{"formula": "Mo12Mn12C5", "sg": "F-43m", "case": "double counting: fixed, bands: r2scan, kelvin: 600", "xc": "r²SCAN+DMFT at 600 K with a fixed double counting, paramagnetic", "paramagnet's gap by DMFT [eV]": 0.0, "paramagnet's largest lasting local moment along one axis by DMFT [μB]": 1.26, "largest instantaneous local moment along one axis by DMFT [μB]": 2.42}
{"formula": "Zr5Co2Pd13", "sg": "P4/m", "case": "double counting: fixed, bands: pbesol, kelvin: 600", "xc": "PBEsol+DMFT at 600 K with a fixed double counting, paramagnetic", "paramagnet's gap by DMFT [eV]": 0.0, "mass enhancement by DMFT": 1.46, "electronic heat capacity coefficient γ by DMFT, per formula unit [mJ/(mol K²)]": 32.2, "paramagnet's largest lasting local moment along one axis by DMFT [μB]": 0.41, "largest instantaneous local moment along one axis by DMFT [μB]": 1.43}
{"formula": "CoPd5Se4", "sg": "I222", "case": "double counting: fixed, bands: pbesol, kelvin: 600", "xc": "PBEsol+DMFT at 600 K with a fixed double counting, paramagnetic", "paramagnet's gap by DMFT [eV]": 0.0, "mass enhancement by DMFT": 1.25, "electronic heat capacity coefficient γ by DMFT, per formula unit [mJ/(mol K²)]": 19.5, "paramagnet's largest lasting local moment along one axis by DMFT [μB]": 0.37, "largest instantaneous local moment along one axis by DMFT [μB]": 1.52}
{"formula": "V2MnCo3Si2", "sg": "Pn-3m", "case": "double counting: fixed, bands: pbesol, kelvin: 600", "xc": "PBEsol+DMFT at 600 K with a fixed double counting, paramagnetic", "paramagnet's gap by DMFT [eV]": 0.0, "mass enhancement by DMFT": 1.67, "electronic heat capacity coefficient γ by DMFT, per formula unit [mJ/(mol K²)]": 47.9, "paramagnet's largest lasting local moment along one axis by DMFT [μB]": 0.46, "largest instantaneous local moment along one axis by DMFT [μB]": 1.83}
{"formula": "Co2Pd3ZnAl3", "sg": "I4mm", "case": "double counting: fixed, bands: pbesol, kelvin: 600", "xc": "PBEsol+DMFT at 600 K with a fixed double counting, paramagnetic", "paramagnet's gap by DMFT [eV]": 0.0, "mass enhancement by DMFT": 2.40, "electronic heat capacity coefficient γ by DMFT, per formula unit [mJ/(mol K²)]": 49.0, "paramagnet's largest lasting local moment along one axis by DMFT [μB]": 0.83, "largest instantaneous local moment along one axis by DMFT [μB]": 1.57}
{"formula": "Sr7LaHf2V6O24", "sg": "R-3m", "case": "double counting: following, bands: r2scan, kelvin: 600", "xc": "r²SCAN+DMFT at 600 K, paramagnetic", "paramagnet's gap by DMFT [eV]": 0.0, "paramagnet's largest lasting local moment along one axis by DMFT [μB]": 0.74, "largest instantaneous local moment along one axis by DMFT [μB]": 1.61}
{"formula": "Rh4SnV3O16", "sg": "Pmm2", "case": "double counting: fixed, bands: pbesol, kelvin: 600", "xc": "PBEsol+DMFT at 600 K with a fixed double counting, paramagnetic", "paramagnet's gap by DMFT [eV]": 0.0, "paramagnet's largest lasting local moment along one axis by DMFT [μB]": 0.51, "largest instantaneous local moment along one axis by DMFT [μB]": 1.52}
{"formula": "CoRh3Bi8", "sg": "P1", "case": "double counting: fixed, bands: r2scan, kelvin: 600", "xc": "r²SCAN+DMFT at 600 K with a fixed double counting, paramagnetic", "paramagnet's gap by DMFT [eV]": 0.0, "mass enhancement by DMFT": 1.11, "electronic heat capacity coefficient γ by DMFT, per formula unit [mJ/(mol K²)]": 7.3, "paramagnet's largest lasting local moment along one axis by DMFT [μB]": 0.07, "largest instantaneous local moment along one axis by DMFT [μB]": 1.36}